When an InGa₂N₃(1 0 0) slab in Cmc2₁ (film thickness 10.0 Å) is calculated with PW91, the electron affinity is 4.82 eV.

When neutral V_Li in LiBr in I4/mmm (+2% biaxial (001) strain, 32-atom supercell, Br-rich conditions) is calculated with PBEsol, the formation energy is 0.77 eV.

When a (100)-oriented film of CaPd₂As₂ (film thickness ~9 Å, plane indexed on the ordered lattice) is calculated with WC, the work function is 4.02 eV.

When Li₃Mo₂AlO₆ in C2/m is calculated with PET-OMat-S (machine-learned potential) (remark: without LO-TO splitting), the highest zone-center phonon frequency is 614 cm⁻¹.